Calculated properties

Q: What does r²SCAN give for a dilute solid solution of chromium in C54-titanium disilicide (remark: it replaces Ti; with a chemical potential of -1.59 eV for the replaced atom)?
A: The E_sol relative to the pure solute element is -0.29 eV.

Q: What does r²SCAN give for a dilute solid solution of aluminum in Sc3GaN (scandium gallium nitride) (Pm-3m) (remark: it replaces Ga; with a chemical potential of -2.04 eV for the replaced atom)?
A: The E_sol relative to the pure solute element is -1.57 eV.

Q: What does r²SCAN give for a dilute solid solution of sulfur in tetragonal dichromium boride (remark: it replaces B; with a chemical potential of -0.85 eV for the replaced atom)?
A: The E_sol relative to the pure solute element is 0.48 eV.

Q: What does r²SCAN give for a dilute solid solution of gallium in omega-phase zirconium (remark: it replaces Zr)?
A: The E_sol relative to the pure solute element is -0.64 eV, the ΔH_soln (at solute saturation) is 0.95 eV and the volume change ΔV is -6.8 Å³ per solute atom.

Task: estimate the r²SCAN result for a dilute solid solution of silver in Pd3Si (palladium silicide) (Pnma) (remark: it replaces Pd; with a chemical potential of -0.38 eV for the replaced atom).
Answer: E_sol relative to the pure solute element 0.49 eV

Task: estimate the r²SCAN result for a dilute solid solution of gold in fcc metallic rhodium (remark: it replaces Rh).
Answer: E_sol relative to the pure solute element 0.74 eV, ΔH_soln (at solute saturation) 0.74 eV, volume change ΔV 3.6 Å³ per solute atom and vacancy–solute binding energy at the most strongly binding neighbor site 0.18 eV

Task: estimate the r²SCAN result for a dilute solid solution of aluminum in titanium (Ti) (P6/mmm) (remark: it replaces Ti).
Answer: E_sol relative to the pure solute element -0.88 eV, ΔH_soln (at solute saturation) 0.30 eV and volume change ΔV -3.4 Å³ per solute atom

Task: estimate the r²SCAN result for a dilute solid solution of antimony in rock salt tantalum monocarbide (remark: it replaces Ta; with a chemical potential of -1.38 eV for the replaced atom).
Answer: E_sol relative to the pure solute element 4.73 eV

Task: estimate the r²SCAN result for a dilute Sr solute in Pt2Si (I4/mmm) (remark: it replaces Si; with a chemical potential of -1.88 eV for the replaced atom).
Answer: E_sol relative to the pure solute element 1.28 eV

Task: estimate the r²SCAN result for a dilute solid solution of manganese in E-phase TiNiSi (remark: it replaces Ti; with a chemical potential of -1.6 eV for the replaced atom).
Answer: E_sol relative to the pure solute element -0.18 eV

Q: What does r²SCAN give for a dilute solid solution of copper in La9Ru4In5 intermetallic (I4/mmm) (remark: it replaces Ru; with a chemical potential of -0.2 eV for the replaced atom)?
A: The E_sol relative to the pure solute element is 0.15 eV.

Task: estimate the r²SCAN result for a dilute Pt solute in MnFe6Ga6 (Immm) (remark: it replaces Fe; with a chemical potential of -0.17 eV for the replaced atom).
Answer: E_sol relative to the pure solute element -0.68 eV

Q: What does r²SCAN give for a dilute solid solution of tin in Hf3Al3N (hafnium aluminum nitride) (Fd-3m) (remark: it replaces Al; with a chemical potential of -0.55 eV for the replaced atom)?
A: The E_sol relative to the pure solute element is 0.48 eV.

Task: estimate the r²SCAN result for a dilute solid solution of manganese in Cu3Ag intermetallic (P4/mmm) (remark: it replaces Ag; with a chemical potential of 0.0 eV for the replaced atom).
Answer: E_sol relative to the pure solute element -0.18 eV

Q: What does r²SCAN give for a dilute solid solution of cobalt in orthorhombic nickel germanide (remark: it replaces Ni; with a chemical potential of -0.53 eV for the replaced atom)?
A: The E_sol relative to the pure solute element is -0.26 eV.

Task: estimate the r²SCAN result for a dilute solid solution of copper in Ir3Si4 (iridium silicide) (Pnma) (remark: it replaces Si; with a chemical potential of -0.45 eV for the replaced atom).
Answer: E_sol relative to the pure solute element -0.14 eV

Q: What does r²SCAN give for a dilute solid solution of aluminum in Ti6Sn2O (titanium tin oxide) (P-3m1) (remark: it replaces Sn; with a chemical potential of -1.06 eV for the replaced atom)?
A: The E_sol relative to the pure solute element is -0.93 eV.

Task: estimate the r²SCAN result for a dilute solid solution of silicon in NbRuP (niobium ruthenium phosphide) (Pnma) (remark: it replaces P; with a chemical potential of -2.17 eV for the replaced atom).
Answer: E_sol relative to the pure solute element -1.77 eV

Q: What does r²SCAN give for a dilute solid solution of bismuth in Cu7Ag intermetallic (Fm-3m) (remark: it replaces Cu; with a chemical potential of 0.0 eV for the replaced atom)?
A: The E_sol relative to the pure solute element is 1.14 eV.

Q: What does r2SCAN+rVV10 give for a dilute solid solution of ruthenium in Sb4Te3 (R-3m) (remark: it replaces Sb; with a chemical potential of 0.0 eV for the replaced atom)?
A: The E_sol relative to the pure solute element is 0.20 eV.

Q: What does r²SCAN give for a dilute solid solution of manganese in lautite (CuAsS) (Pnma) (remark: it replaces Cu; with a chemical potential of -0.17 eV for the replaced atom)?
A: The E_sol relative to the pure solute element is -0.29 eV.

Task: estimate the r²SCAN result for a dilute Pd solute in LaNi2Al3 (Cmcm) (remark: it replaces Ni; with a chemical potential of -0.86 eV for the replaced atom).
Answer: E_sol relative to the pure solute element -1.32 eV

Q: What does r²SCAN give for a dilute solid solution of copper in NiAs-type platinum monobismuthide (remark: it replaces Pt; with a chemical potential of -0.28 eV for the replaced atom)?
A: The E_sol relative to the pure solute element is 0.46 eV.

Task: estimate the r²SCAN result for a dilute solid solution of aluminum in NiCu3 intermetallic (Pm-3m) (remark: it replaces Cu; with a chemical potential of 0.0 eV for the replaced atom).
Answer: E_sol relative to the pure solute element -1.59 eV

Task: estimate the r²SCAN result for a dilute solid solution of titanium in La3Ni13B2 (lanthanum nickel boride) (P6/mmm) (remark: it replaces La; with a chemical potential of -1.03 eV for the replaced atom).
Answer: E_sol relative to the pure solute element -0.54 eV

Q: What does r²SCAN give for dilute Ca_W in tungsten semicarbide (W2C) (Pbcn) (remark: with a chemical potential of 0.0 eV for the replaced atom)?
A: The E_sol relative to the pure solute element is 1.18 eV.

Task: estimate the r²SCAN result for a dilute solid solution of copper in Zr3Se (zirconium selenide) (Pnma) (remark: it replaces Se; with a chemical potential of -3.17 eV for the replaced atom).
Answer: E_sol relative to the pure solute element -0.21 eV

Q: What does r²SCAN give for a dilute solid solution of gallium in orthorhombic MnCoGe (remark: it replaces Ge; with a chemical potential of 0.0 eV for the replaced atom)?
A: The E_sol relative to the pure solute element is 0.26 eV.

Task: estimate the r²SCAN result for a dilute solid solution of molybdenum in La2Rh3Sn5 intermetallic (Ibam) (remark: it replaces Rh; with a chemical potential of -0.9 eV for the replaced atom).
Answer: E_sol relative to the pure solute element 1.16 eV

Q: What does r²SCAN give for a dilute solid solution of manganese in ThCr2Si2-type SrCo2Si2 (remark: it replaces Co; with a chemical potential of -0.22 eV for the replaced atom)?
A: The E_sol relative to the pure solute element is 0.31 eV.

Task: estimate the r²SCAN result for a dilute solid solution of chromium in LaIrIn2 intermetallic (Cmcm) (remark: it replaces In; with a chemical potential of -0.48 eV for the replaced atom).
Answer: E_sol relative to the pure solute element 0.46 eV

Q: What does r²SCAN give for a dilute solid solution of ruthenium in face-centered cubic elemental silver (remark: it replaces Ag)?
A: The E_sol relative to the pure solute element is 1.91 eV, the ΔH_soln (at solute saturation) is 1.91 eV, the volume change ΔV is -2.8 Å³ per solute atom, the solute magnetic moment is 1.6 μB and the vacancy–solute binding energy at the most strongly binding neighbor site is -0.13 eV.